First-principles data

self-adatom on Rh(111) precovered with 4.0 I atoms nm⁻², slab cell with a surface area of 1.01 nm² / rev-vdW-DF2 (remark: this method missed its lab check on clean surfaces) / E_f vs. bulk Rh: 1.21 eV / shift in adsorption energy vs. the clean surface (positive if weaker): -0.34 eV
N on O's site in amorphous InGaZnO4 (cooled at 270 K/ps), at an O site originally bonded to Ga at 1.87 Å, Zn at 2.03 Å, Zn at 2.05 Å, In at 2.26 Å, Fermi level at the conduction band minimum, against ½N2 and ½O2 / r2SCAN (remark: a learned potential made the glass; not checked against measurements, and a related check on crystals missed; one site in one model) / E_form, charge state +1: 5.24 eV / E_form, charge state -1: 3.46 eV
ring-C5 adsorbed on Ru(10-15), ring-C5: a ring of bare carbon atoms / r2SCAN+rVV10//rev-vdW-DF2 (remark: the same calculation in rev-vdW-DF2 missed its lab check) / reaction energy of formation from gaseous CH4 and gaseous H2: 9.37 eV
Cl_i defect in amorphous In-Ga-Zn oxide, cation ratio In:Ga:Zn = 4:1:1, at a site where it rests at charge -1 as a chloride ion, with Cl bonded to Zn at 2.43 Å, In at 2.49 Å, In at 2.70 Å, In at 2.97 Å, Fermi level at the conduction band minimum, against ½Cl2 / DD-PBE0 (remark: a learned potential made the glass; not checked against measurements; one site in one model) / E_form, charge state -1: -0.31 eV
SiH2OC(CH3)(CHC(CH3)(O)) adsorbed on Ni(111) / r2SCAN+rVV10//rev-vdW-DF2 (remark: the same calculation in rev-vdW-DF2 missed its lab check; some starts fell apart, so it may be short-lived) / E_form using CH4, H2O, SiH4 and H2 gases as references: 2.74 eV
SiI adsorbate on the Si termination of TiSi(210) (axis convention b < c < a) / RPBE//rev-vdW-DF2 (remark: the same calculation in rev-vdW-DF2 missed its lab check) / formation energy referenced to gas-phase SiH4, HI and H2: -0.62 eV
NH2 adsorbed on the Mo(110) surface precovered with 2.7 × 10^14 N(CH3)2/cm², slab cell with a surface area of 1.12 nm² / r2SCAN+rVV10//rev-vdW-DF2 (remark: the same calculation in rev-vdW-DF2 missed its lab check on clean surfaces) / reaction energy of formation from gaseous NH3 and gaseous H2: -1.27 eV / shift in adsorption energy vs. the clean surface (positive if weaker): 0.04 eV
Cl on O's site in amorphous Ga-Zn oxide (Ga:Zn = 5:1), at an O site originally bonded to Ga at 1.84 Å, Ga at 1.92 Å, Ga at 1.96 Å, Fermi level at the conduction band minimum, against ½Cl2 and ½O2 / HISS (remark: a learned potential made the glass; not checked against measurements; one site in one model) / E_form, charge state +1: 3.52 eV / E_form, charge state -1: 3.76 eV
C adatom on Si-terminated C54-TiSi2(111) with 13.2 preadsorbed Si atoms per nm², slab cell with a surface area of 1.36 nm² / RPBE//rev-vdW-DF2 (remark: the same calculation in rev-vdW-DF2 missed its lab check on clean surfaces; the search may have missed a lower arrangement of the layer) / reaction energy of formation from gaseous CH4 and gaseous H2: 1.88 eV
BNB adsorbed on Ir(111) / optB88-vdW//rev-vdW-DF2 (remark: the same calculation in rev-vdW-DF2 missed its lab check) / formation energy referenced to gas-phase BH3, NH3 and H2: -2.74 eV
AlHI adsorbate on Al-terminated γ-TiAl (110) / r2SCAN+rVV10//rev-vdW-DF2 (remark: the same calculation in rev-vdW-DF2 missed its lab check; some starts fell apart, so it may be short-lived; the slab's lower magnetic state isn't used) / formation energy relative to Al(s) and HI(g): -2.18 eV
SiICH2CHCH2 on Si-terminated CoSi2(111) / r2SCAN+rVV10//rev-vdW-DF2 (remark: the same calculation in rev-vdW-DF2 missed its lab check) / E_form using CH4, SiH4, HI and H2 gases as references: 0.85 eV